DFT results

Formula & System & Method & Remark & d$_{min}$(P_ads-Ir_surf) [Å] \\
\hline
PH$_{3}$/Ir(111), clean surface & coverage 0.98 per nm², intact & rev-vdW-DF2 & at best metastable, as a reacted form is lower in r2SCAN+rVV10 & 2.25 \\